We ran DFT-r2SCAN on a (11-20) slab of hexagonal TaMo2C [#194] (film thickness 7.5 Å) and found that its avg. NN distance rNN is 2.226 Å, its distance between the top and bottom atomic planes of the slab is 6.326 Å and its minimum nearest-neighbour distance is 2.006 Å.